Crystal; Space group; Theory; Shear modulus μ [GPa]; Young's modulus [GPa]
rhombohedral Hf2AlN; R-3m; DFT (r2SCAN); 96; 240
Ca2HfGeO6; P21/c; DFT (r2SCAN); 107; 269
TaRu4Al3; P4/mmm; DFT (r2SCAN); 126; 320
rhombohedral MgVO2; R-3m; DFT (r2SCAN); 121; 296
hexagonal Sc3InO; P6_3/mmc; DFT (r2SCAN); 66; 162
hexagonal Ta2Cr3Ge; P6_3/mmc; DFT (r2SCAN); 137; 346
Ni3ZnAl6; P-3m1; DFT (PBEsol); 85; 209
trigonal Ti9C7; P-31m; DFT (r2SCAN); 146; 353
V3Cr; R-3m; DFT (r2SCAN); 74; 190
cubic Sc3MgO; Pm-3m; DFT (r2SCAN); 67.8; 163
tetragonal Sr(BF4)2 (strontium tetrafluoroborate); P-4n2; DFT (r2SCAN); 5; 14
tetragonal Ti3Mo5C3; P4/mmm; DFT (r2SCAN); 123; 317
tetragonal Y2Hf2Cu2O; I4/mmm; DFT (r2SCAN); 55; 142
La2Zr2Cu2O; I4/mmm; DFT (r2SCAN); 35; 93
HoPtAl; P-62m; DFT (r2SCAN); 41; 111
tetragonal Hf3P; I-4; DFT (r2SCAN); 84; 210
NaCl-type scandium arsenide; -; r2SCAN+rVV10; 63; 154
Ba2TiSnO6; Fm-3m; DFT (r2SCAN); 108; 267
rhombohedral Y2(O2)3; R-3c; DFT (r2SCAN); 73; 184
hexagonal Hf2ZrO3; P-62m; DFT (r2SCAN); 136; 340
tetragonal Pd8Ge; I4/mmm; DFT (r2SCAN); 30; 85
Hf9CdSn2; P4/mmm; DFT (PBEsol); 56; 146
Hf5CuAl3; P63/mcm; DFT (r2SCAN); 71; 177
trigonal LuBO3 (lutetium borate); P3_1; DFT (r2SCAN); 93; 236